| Formula | System | Method | Remark | Distance from the attacked Si to the leaving N [Å] | Distance from the attacked Si to the molecule's F [Å] | Distance from the molecule's F to the transferred H [Å] | Distance from the leaving N to the transferred H [Å] |
|---|---|---|---|---|---|---|---|
| a-SiOCN containing 11 at.% H (Si40O40N18C10H14 cell) | reaction Si-N + HF → Si-F + H-N of one molecule with one Si-N bond, at one 1.73 Å bond picked for a low transition state, with the attacked Si bonded to 2 O, 1 N and 1 C, and the leaving N to 3 Si at angles of 107° and 135° to the bond, at the transition state | r²SCAN+rVV10 | the glass is a bond-switching model; the highest of 2 saddles; the attacked bond doesn't fully break | 1.87 | 1.98 | 1.82 | 1.03 |